Computed values

We ran DFT-HSE06 on a rhenium atom occupying a magnesium lattice site (ReMg) in orthorhombic MgO2Zn (Pmc2_1) (atomically ordered alloy) and found that its photoluminescence linewidth at room temperature for recombination of a valence-band hole with the defect in charge state +2 is 0.67 eV. We ran DD-RSH-CAM on an interstitial iron atom (Fe_i) in cubic MgSe8Zn7 (F-43m) (atomically ordered alloy) (remark: a lower state may be missing; this method missed its lab check on levels) and found that its photoluminescence linewidth at room temperature for recombination of a valence-band hole with the defect in charge state +1 is 0.46 eV. When a rhodium atom occupying a niobium lattice site (RhNb) in B-niobium(V) oxide (C2/c) is calculated with DD-RSH-CAM, the photoluminescence linewidth at room temperature for recombination of a valence-band hole with the defect in charge state -2 is 0.67 eV. We ran DFT-HSE06 on Au on Al's site in zinc-blende AlP (F-43m) and found that its emission bandwidth at room temperature for electron capture by a center of charge 0 is 0.28 eV. We ran DD-RSH-CAM on an interstitial cobalt atom (Co_i) in cubic Al4AsSb3 (P-43m) (atomically ordered alloy) (remark: a lower state may be missing; a less sure level; this method missed its lab check on levels) and found that its emission bandwidth at room temperature for electron capture by a center of charge +2 is 0.18 eV. When a palladium atom occupying a magnesium lattice site (PdMg) in tetragonal MgSe2Zn (P-4m2) (atomically ordered alloy) is calculated with DFT-HSE06, the photoluminescence linewidth at room temperature for recombination of a valence-band hole with the defect in charge state -1 is 0.30 eV. When Co on In's site in InAlP2 (P-4m2) is calculated with DFT-HSE06 (remark: this method missed its lab check on levels), the emission bandwidth at room temperature for electron capture by a center of charge 0 is 0.25 eV. When a silicon atom occupying a sulfur lattice site (SiS) in cubic S3SeZn4 (P-43m) (atomically ordered alloy) is calculated with DD-RSH-CAM, the photoluminescence linewidth at room temperature for recombination of a valence-band hole with the defect in charge state -1 is 0.39 eV.